DFT results

Formula, Space group, Case, Functional, Result
HfN6, P63/m, -, r2SCAN, ρ 4.56 g/cm3; decomposition energy (negative if stable) 600 meV/atom; atomisation energy per atom 5.05 eV atom⁻¹; DOS(E_F) 0.38 per eV per atom
sodium iridium boride NaIrB, #129, -, r2SCAN, "total solar absorptance of a smooth, flat surface 60 %; quasi-static Q_LSPR (−ε_1/ε_2) at 633 nm 0.00; reflectance at 633 nm 26 %; visible light transmission (VLT) at 10 nm film thickness 62 %; reflectivity difference ΔR between polarisations at λ = 633 nm 18 points; ratio of the second-largest to the largest principal plasma energy 1"
KZn(BH₄)Cl₂, #11, -, HSE06, computed bandgap energy 6.52 eV
SrIBr, #57, -, r2SCAN+rVV10, volume per atom 35.6 Å³/atom
Tc2Ir7C, P3m1, -, r2SCAN, ρ 19.35 g/cm3; decomposition energy (negative if stable) 132 meV/atom; atomisation energy per atom 7.03 eV atom⁻¹; DOS(E_F) 0.77 per eV per atom
Sb₂As₂O₃Cl₆, #81, -, r2SCAN+rVV10, V_zz(As) -28.91 10²¹ V/m²; field-gradient asymmetry (V_xx − V_yy)/V_zz at the As nucleus 0.05; ν_NQR(⁷⁵As) 108.7 MHz; ⁷⁵As quadrupole coupling constant 217.4 MHz
IrPoI, C2/m, -, r2SCAN+rVV10, ρ 10.16 g/cm3; decomposition energy (negative if stable) 56 meV/atom; atomisation energy per atom 3.91 eV atom⁻¹
α-B₂O₃, #152, -, r2SCAN, computed direct band gap 7.59 eV
lithium barium copper arsenide Li₂Ba₃CuAs₃, #187, "gap: HSE06, wavelength: 589, thickness: 500", "an independent-particle absorption spectrum (PBE, shifted to HSE06's gap)", computed absorption onset relative to the band gap 0.09 eV; spread in the absorption edge across light polarizations 0.43 eV; optical absorption coefficient α at 589 nm 12.91 per μm; photovoltaic efficiency limit for an absorber thickness of 500 nm 29.8 %
SnH2·NH3·H2O, P21, -, r2SCAN+rVV10, computed bandgap energy 2.61 eV
TaNbO₂Cl₄, #8, -, derived from perturbation theory for the dielectric response (r2SCAN), maximum refractive index n over all polarization directions 2.42; largest principal Born effective charge of Nb 10.07 e
intermetallic YRh₂Zn₃, #191, -, r2SCAN+rVV10, ρ 8.33 g/cm3; decomposition energy (negative if stable) 4 meV/atom; atomisation energy per atom 4.09 eV atom⁻¹; DOS(E_F) 0.49 per eV per atom